Computed values

r2SCAN+rVV10 run on a-Zn2SiO4, reaction Si-O + CH3OH → Si-OCH3 + H-O of one molecule with one Si-O bond, at one 1.66 Å bond picked for a low transition state and for a low product, with the attacked Si bonded to 4 O, and the leaving O to 1 Si and 2 Zn at angles of 125° and 130° to the bond (remark: a learned potential made the glass; other bonds change too; the highest of 2 saddles) finished: ΔE_ZPE at the TS (vs. free gas + empty glass) = 0.02 eV
RPBE on r2SCAN geometries run on single interstitial Bi atom in a-Ni60Nb40, relaxed from the largest voids, mean over sites (remark: not checked against measurements; a learned potential made the glass; some hops end in hardly any well) finished: solution energy at the transition state of the lowest-barrier hop (bulk Bi reference) = 3.33 eV